DFT results

## clean InAs(001)-β2(2×4), reaction AsH2C(CH3)3(g) → AsHC(CH3)3* + H* (dissociative adsorption; AsHC(CH3)3 goes to the In atom and H to the As atom) at a threefold atom at the trench's edge and the dimer atom that it bears (bare In and bare As), 2.96 nm² cell
rev-vdW-DF2//r²SCAN+rVV10 results
remark: r2SCAN+rVV10 missed its lab check on barriers
activation barrier (from the adsorbed state): 1.01 eV
transition-state energy (relative to the separated reactants): 0.20 eV
reverse barrier: 0.92 eV

## a-InGaZnO (In:Ga:Zn = 1:3:2), O atom (bonded to 1 In, 1 Ga and 1 Zn; 2.85 Å from the defect) at interstitial H (charge -1; as H on metal; nearest metals In at 1.8 Å, In at 2.3 Å, Ga at 2.4 Å, Ga at 2.7 Å and Ga at 3.1 Å)
LAK on r²SCAN geometries results
remark: such values missed their lab check; a learned potential made the glass; usually not the lowest form at this charge; includes a lasting rearrangement of the glass
quadrupole coupling C_Q of ¹⁷O: 3.75 MHz

## the aqueous cleavage of the Si-N bond of Si(NH2)2(OH)-NHSiH3 (a cluster model of silicon nitride) by acid hydrolysis with H3O⁺, 4 further explicit waters, etchant at 1 mol/L, associative path
PBE0-D3(BJ)/SMD//B3LYP-D4 results
remark: this method missed its lab check; the change with temperature is unreliable; probably overstates the barrier, as another protonated group would leave first; ωB97M-V's Si-N barriers are far below those from measured etch rates
log10 of the Eyring rate per bond in s⁻¹ (80 °C, 1 mol/L of etchant): 3.9
log10 of the Eyring rate per bond in s⁻¹ (160 °C, 1 mol/L of etchant): 5.3

## elementary step HCHO* → HCO* + H* on EtCp-covered Ir(111) (1.9 EtCp nm⁻²), slab cell with a surface area of 1.61 nm²
optB88-vdW//rev-vdW-DF2 results
remark: the same calculation in rev-vdW-DF2 missed its lab check on clean surfaces' barriers; the saddle is mainly another motion than the bond's breaking; the clean surface's cell may differ in width; the clean surface's value is doubtful
energy of the transition state less that on the clean surface, both relative to the gas: 0.00 eV

## baddeleyite-type hafnium dioxide, nearest-neighbor V_Hf–Si_Hf pair, charge -3, C1 symmetry, atom: the defect's Si, with 4 O and 1 Hf as neighbours
r2SCAN meta-GGA results
single-atom (Einstein) wavenumber (stiffest axis, with all other atoms held): 767 cm-1
single-atom (Einstein) wavenumber (middle axis, with all other atoms held): 671 cm-1
single-atom (Einstein) wavenumber (softest axis, with all other atoms held): 505 cm-1

## the reaction Co(tmeda)Cl2* + Zn* → Co(tmeda)Cl* + ZnCl* on Co(0001), tmeda: tetramethylethylenediamine
rev-vdW-DF2 results
remark: this method puts whole depositions too far uphill; a bond is so stretched that an adsorbate may be little more than its pieces; a pose with a barely broken bond is lower
reaction energy (each species adsorbed separately): 0.25 eV

## InN (0001̄) face covered with adsorbed hydrogen, reaction GaCH3(g) + H* → GaH(CH3)* (insertion in a surface bond) at a surface N atom, θ_H = 0.75 ML, cell area 1.30 nm²
r²SCAN+rVV10 results
length of the new Ga-N bond in the product: 2.08 Å
length of the new Ga-H bond in the product: 1.58 Å

## zinc-blende cadmium(II) sulfide, Br_S
HSE06 hybrid DFT results
remark: a further charge may be stable; this method missed its lab check
highest stable charge: 1 e
lowest stable charge: 0.00 e

## reaction Ru(PhEt)(chd)* → Ru(PhEt)* + chd* on Ru(10-11), PhEt: ethylbenzene, chd: 1,3-cyclohexadiene
RPBE//rev-vdW-DF2 results
remark: only an estimate, as no saddle converged
energy of the transition state relative to the gas-phase reactant: 3.17 eV

## extra C atom at an interstitial site near the amorphous Al₂O₃/amorphous InGaZn₄O₇ interface, 1.8 Å from interface 1 on the a-InGaZn₄O₇ side, q = +4: 3 O neighbours, q = 0: 1 O + 2 Zn neighbours
HSE06 hybrid DFT results
remark: one site in one model; a metastable level; the glass itself may hold the carrier; not converged with the cell's size; its depth differs with its charge; this method missed its lab check
transition level above valence band of amorphous InGaZn4O7 (+3/+2): 1.68 eV
transition level below conduction band of amorphous InGaZn4O7 (+3/+2): 0.79 eV
transition level above valence band of amorphous Al2O3 (+3/+2): 1.48 eV
transition level below conduction band of amorphous Al2O3 (+3/+2): 3.95 eV

## Ge(111), with one H on each top Ge atom, reaction Ge-H* + WF6 → Ge-WF5* + HF (ligand exchange on a hydrogen-ended surface), 1.25 nm² cell
transition-state theory on r²SCAN+rVV10 results
remark: not checked against measurements
log10 of the rate constant of crossing the barrier in s⁻¹ (from the adsorbed state, 300 °C): -2.2
log10 of the rate constant of crossing the barrier in s⁻¹ (from the adsorbed state, 400 °C): -0.2

## BiSbTe₃ in No. 10, Sr_Bi, atomically ordered alloy
HSE06 hybrid DFT results
distance from the Sr atom to its nearest neighbour, Te (charge -1): 3.23 Å
displacement of the Sr atom from the lattice site (charge -1): 0.02 Å

## bare anatase TiO2(101), N atom (in C6H14N; bonded to 2 C, and to Ti of the surface) of the adsorbed product of the step SiH3* → SiH2* + H* (earlier: SiH3(NiPr2) dissociates at its bond to NiPr2), coverage 0.86 per nm²
r²SCAN+rVV10 results
remark: the product may have lower forms
shortest bond length N-C: 1.47 Å
longest bond length N-C: 1.48 Å
bond length N-Ti (to the surface): 1.88 Å
height above the adsorbate-free surface's top heavy atom: 1.4 Å

## a-In₂O₃, In atom (bonded to 5 O; 3.96 Å from the defect) at an O vacancy (charge +2; the missing O was bonded to 4 In; nearest metals In at 2.1 Å, In at 2.1 Å, In at 2.6 Å, In at 3.0 Å and In at 3.5 Å)
HSE06 on r²SCAN geometries results
remark: such values missed their lab check, which had only other elements; a learned potential made the glass
quadrupole coupling C_Q of ¹¹⁵In: -139 MHz

## amorphous InGaO_x (In/Ga = 1/5), O atom (neighbours Ga at 1.85 Å (which has 4 O), Ga at 1.91 Å (4 O), Ga at 1.96 Å (4 O); 2.23 Å from the defect) at an O vacancy (charge +2; the missing O was bonded to 3 Ga; nearest metals Ga at 1.8 Å, Ga at 2.3 Å, Ga at 2.4 Å, Ga at 2.5 Å and In at 3.5 Å), 1 eV smearing, energy calibration from the experimental ZnO peak position
r²SCAN with a full core hole results
remark: not checked against measurements; a learned potential made the glass
peak cross-section of the O K-edge absorption (1st of 2 peaks): 1.53 Mb
peak cross-section of the O K-edge absorption (2nd of 2 peaks): 0.75 Mb

## TaN (tantalum(III) nitride) in No. 189, Cᵢ, another low site, C takes a site of N and pushes that atom out, C next to 5 Ta, host N displaced off the lattice sites, 0.02 Å from the nearest ideal N site, displaced host atom 3.7 Å away
r2SCAN meta-GGA results
vibrational energy ħω of C in the fixed host (lowest of three modes): 85 meV
vibrational energy ħω of C in the fixed host (middle of three modes): 87 meV
vibrational energy ħω of C in the fixed host (highest of three modes): 93 meV

## OH-terminated α-cristobalite SiO₂(101) bearing 4.9 single Si–OH groups per square nanometer, O atom (in C5H15N2O3Sn; bonded to 2 O) of the adsorbed product of the step O-SnMe(NMe2)2* + O3 → O-Sn(NMe2)2(OOOMe)* (earlier: SnMe(NMe2)3 binds at O-H and loses NMe2 as HNMe2), adsorbed at a surface density of 0.61 × 10¹⁴ per cm²
r²SCAN+rVV10 results
remark: the product may have lower forms
shortest bond length O-O: 1.43 Å
longest bond length O-O: 1.44 Å
height above the adsorbate-free surface's top heavy atom: 3.0 Å

## c-boron nitride, nearest-neighbor V_N–S_N pair, charge +1, spin 1/2, about Cs symmetry, nucleus: B with 4 N at 1.55 to 1.56 Å, 2.48 Å from the atom with the most spin, mean of 3 alike
HSE06 hybrid DFT results
remark: a lower, rearranged state exists; in a test radical the isotropic part was over 25% off the all-electron value
principal ¹¹B hyperfine value (smallest in size): 7.12 MHz
principal ¹¹B hyperfine value (middle in size): 7.36 MHz
principal ¹¹B hyperfine value (largest in size): 10.4 MHz
core-polarization part of the isotropic ¹¹B hyperfine coupling: -0.63 MHz

## rutile GeO2 in P42/mnm, vacancy on O's site, neutral
r2SCAN meta-GGA results
remark: a lower structure may have been missed; this charge state may not be the stable one
distance from the vacant site to Ge (the 2 nearest Ge): 1.78 Å
distance from the vacant site to Ge (the 3rd nearest Ge): 2.04 Å

## F⁻ attack on a Ga(NH₂)₂(NH₃)-NHGa(NH₂)₂(NH₃) cluster representing GaN with Ga–N bond rupture in aqueous medium, 3 extra explicit H2O, [etchant] = 1 M, incoming ligand coordinates to the metal first
ωB97M-V/SMD//B3LYP-D4 results
remark: this method missed its lab check; the change with temperature is unreliable; the metal has fewer neighbors than in many solids, so may react far more easily than its film; the metal may hold too few waters; ωB97M-V's barriers on metals are below measured ones; forms with a further bridge, which can be much lower, were left out
Gibbs energy barrier at 80 °C (largest rise from the reactants or any minimum reached first): 51.1 kJ/mol
log10 of the Eyring rate per bond in s⁻¹ (80 °C, 1 mol/L of etchant): 5.3

## ordered GeSe₀.₂₅S₀.₇₅ in No. 2, Ptᵢ, ordered compound, μi set to the pure elements
r²SCAN+rVV10 with HSE06 band edges results
remark: a lower state may be missing; not checked against measurements
formation energy with Fermi level in mid gap: 0.30 eV
most stable charge with Fermi level in mid gap: 0.00 e

## HfF4(-111), reaction Hf* + 4 F* + 4 Al(CH3)3(g) → Hf vacancy + Hf(CH3)4(g) + 4 AlF(CH3)2(g) at a top Hf atom (originally bonded to 6 F), 1.78 nm² cell
RPBE//r²SCAN+rVV10 results
remark: r2SCAN+rVV10 missed its lab check on which materials etch
overall reaction energy per atom removed: 2.48 eV

## the aqueous equilibrium [Ce(C2H7O7P2)(H2O)7]³⁺ ⇌ [Ce(C2H6O7P2)(H2O)7]²⁺ + H⁺, ligand, in any protonation state: 1-hydroxyethane-1,1-diphosphonate
r²SCAN-D4/SMD//B3LYP-D4 with no outer waters and a literature proton hydration energy results
remark: the same calculation in ωB97M-V/SMD missed its lab check; the method's mean absolute error on like measurements is 4.0 log units
pKa at 25 °C: -7.9

## NiF₂(110) surface, reaction Ni(OCH3)* + F* + Si(CH3)3(OCH3)(g) → Ni(OCH3)2* + SiF(CH3)3(g) at a top Ni atom (originally bonded to 5 F), 1.20 nm² slab cell
RPBE//r²SCAN+rVV10 results
remark: not checked against measurements
reaction energy of the ligand's uptake: -0.07 eV